First-principles data

formula  symmetry  system  functional  remark  E_form [eV]
tetragonal RuCo2Al3  P4/mmm, no. 123  neutral Ru monovacancy, 24-atom simulation cell, with respect to the elemental phases  HSE06 hybrid DFT  doubtful: it includes the strain energy of another functional's geometry  1.60
orthorhombic Ag14GaSn  Amm2, no. 38  neutral Ag self-interstitial, 32-atom simulation cell, with respect to the elemental phases  vdW-DF-cx  doubtful: it includes the strain energy of another functional's geometry  1.97
triclinic Ta3As  P1, no. 1  neutral interstitial C atom, 32-atom cell, As-rich growth conditions  PET-OMAD-S (machine-learned potential)  -  0.54
rhombohedral BSiPN4  R3, no. 146  neutral interstitial F atom, 49-atom simulation cell, with respect to the elemental phases  SevenNet-l3i5 (machine-learned potential)  -  -1.98
tetragonal La2MnPt9  P4/mmm, no. 123  neutral Pt monovacancy (site 2 of 4), 24-atom simulation cell, with respect to the elemental phases  WC  doubtful: it includes the strain energy of another functional's geometry  0.95
ZrSn2O6  P-31m  neutral Sn vacancy, 27-atom cell, from the pure elements  HSE06 hybrid DFT  doubtful: it includes the strain energy of another functional's geometry  12.64
monoclinic Zr3Ni8Al  Cm, no. 8  neutral Ni monovacancy (site 1 of 4), 36-atom simulation cell, with respect to the elemental phases  r2SCAN meta-GGA  -  1.75
rhombohedral YNiCuZn  R3m, no. 160  neutral Zn monovacancy, 32-atom simulation cell, with respect to the elemental phases  GGA-PBEsol  -  1.94
CsGaH4  Pnma  neutral Ga vacancy, 48-atom cell, from the pure elements  DFT-LDA  doubtful  1.88
tetragonal Mn2Fe3Ni3  P4mm, no. 99  neutral Ni monovacancy (next to 4 Fe, 4 Mn and 4 Ni), 32-atom simulation cell, with respect to the elemental phases  r2SCAN+rVV10  doubtful: it includes the strain energy of another functional's geometry  2.30
Pb3SnSe4  I4/mmm  neutral Se vacancy (next to 5 Pb and 1 Sn), 32-atom cell, from the pure elements  SCAN+rVV10  doubtful: it includes the strain energy of another functional's geometry  2.26
monoclinic GeSi2  P2/m, no. 10  neutral Ge monovacancy (site 2 of 2), 48-atom cell, Ge-rich growth conditions  GGA-PBEsol  -  3.35
tetragonal Ti5In2Sb  I4/mmm, no. 139  neutral Sb self-interstitial, 32-atom simulation cell, with respect to the elemental phases  HSE06 hybrid DFT  doubtful: it includes the strain energy of another functional's geometry  3.78
tetragonal GaAl2N3  P4/nmm, no. 129  neutral Ga monovacancy, 48-atom simulation cell, with respect to the elemental phases  r2SCAN+D4  doubtful: it includes the strain energy of another functional's geometry  5.31
In7As5Sb2  Cm  neutral F interstitial, 42-atom cell, from the pure elements  GGA-PBEsol  -  -2.39
Sr2TlSbO6  R-3  neutral Sr vacancy, 30-atom cell, from the pure elements  HSE06 hybrid DFT  doubtful: it includes the strain energy of another functional's geometry  10.67